Computed values

r2SCAN meta-GGA predicts that the (1 1 0) Pd4IrMg5 surface (space group P4/mmm) (9.0 Å film) has a mean nearest-neighbour distance of 2.669 angstrom, a z_max − z_min of the slab's atomic positions of 7.011 angstrom and a closest atom–atom distance of 2.594 angstrom. r2SCAN+SOC gives the (1 0 0) Pd2Pt5Mg surface (space group I4/mmm) (7.8 Å film) an average DOS within approximately ±0.2 eV of the Fermi level of 1.040 states/eV per atom. rev-vdW-DF2 gives Ge2TeS6 (space group C2/m) an E_f of -0.20 eV atom⁻¹. HSE06 hybrid DFT gives the (10-10) AuPt surface (space group P63/mmc) (9.7 Å film) (remark: doubtful) an E_vac − E_F of 5.47 eV. MS1 gives the (110) surface of Cd2HgSSe2 (space group Cmc21) (12.8 Å film) (remark: doubtful: it includes the strain energy of another functional's geometry) a surface energy per unit area of 0.19 J/m². DFT (PBEsol) predicts that the (11-20) Al2NiPd3Zr2 surface (space group P3m1) (6.3 Å film) has an E_vac − E_F of 4.42 eV. DFT (PBEsol) gives a (100)-oriented film of Al2Ti2Hf (about 7 Å thick (on the ordered crystal's own axes), with In for the outermost Al) a mean nearest-neighbour distance of 2.734 angstrom, an out-of-plane distance between the outermost atoms of 6.164 angstrom and a distance from a substituted site to the nearest host atom in the film of 2.810 angstrom. DFT (PBEsol) gives Ti6MnP2 (space group P-62m) a C33 of 214.2 GPa, a C44 of 87.01 GPa, a Voigt-Reuss-Hill Poisson ratio ν_VRH of 0.302, a longitudinal acoustic velocity (polycrystalline average) of 7.056 km s⁻¹, a S-wave velocity of the polycrystalline material of 3.758 km s⁻¹ and a Debye temperature from elastic constants of 514.5 K. DFT-LDA gives epsilon-Fe2N-type W2C an average DOS within approximately ±0.4 eV of the Fermi level of 0.557 states/eV per atom. DFT (PBEsol) predicts that neutral antisite titanium on the copper sublattice (Ti_Cu) (16-fold site) in Cu5Ti (space group F-43m) (24-atom cell) has an average DOS within approximately ±0.4 eV of the Fermi level of 0.868 states/eV per atom. DFT (PBEsol) gives In3Ti3Sc (space group P63/m) (remark: without LO-TO splitting) a highest optical phonon frequency at Γ of 249 cm^-1. r2SCAN meta-GGA predicts that the (1 0 1) CuNb2 surface (space group I4/mcm) (5.7 Å film) has a mean nearest-neighbour distance of 2.550 angstrom, a z_max − z_min of the slab's atomic positions of 4.047 angstrom and a closest atom–atom distance of 2.488 angstrom. MS1 predicts that the (11-20) SrBaSbI surface (space group R3m) (9.8 Å film) has an ionization potential of 3.53 eV. As measured, CdSe (wurtzite, P63mc) has an ionisation energy of 6.5 eV. DFT (PBEsol) predicts that the (101) surface of CdSe (space group P42/mnm) (11.2 Å film) has an ionization potential of 5.74 eV. optPBE-vdW predicts that Zn4HgS3Te2 (space group Cm) (remark: doubtful: it includes the strain energy of another functional's geometry) has an E_f of -0.58 eV atom⁻¹. DFT-LDA predicts that a neutral missing tin atom (v_Sn) (next to 3 Ge and 1 Si) in Sn5Ge6Si5 (space group P3m1) (64-atom cell) has an average DOS within approximately ±0.4 eV of the Fermi level of 0.159 states/eV per atom.